Calculated properties

VNiIr (Cm) by r²SCAN → computed bandgap energy 0.0 eV
Ti3Zn2Ga2 (Cmmm) by r²SCAN → computed bandgap energy 0.0 eV
MnGeS4 (C2/m) by HSE06 → computed bandgap energy 0.9 eV
SrPt3P (P4mm) by r²SCAN → computed bandgap energy 0.0 eV [observed: SrPt3P (P4/nmm): band gap = 0 eV (a metal, no gap)]
CuCr2O5 (C2/c) by HSE06 → computed bandgap energy 1.7 eV
Ag4Au2Ga (Cmmm) by r²SCAN → computed bandgap energy 0.0 eV
Cs3K2CuSb2 (R-3m) by HSE06 → computed bandgap energy 1.9 eV
RhPdPtSn (Pmmm) by r²SCAN → computed bandgap energy 0.0 eV
Fe3OF5 (P1) by HSE06 → computed bandgap energy 1.5 eV
Hg2CdTeSe2 (Cmc21) by r²SCAN+rVV10 → computed bandgap energy 0.0 eV
ThMn12-type LaFe12 by r²SCAN → computed bandgap energy 0.0 eV
Rh2PdZn4 (I4/mmm) by r²SCAN → computed bandgap energy 0.0 eV
YCo4Au3O12 (Im-3) by HSE06 → computed bandgap energy 2.8 eV
La7In3N2 (Cmmm) by r²SCAN → computed bandgap energy 0.0 eV
Cu2AuSbS4 (I-42m) by HSE06 → computed bandgap energy 0.3 eV
InPo (P63/mmc) by HSE06 → computed bandgap energy 0.1 eV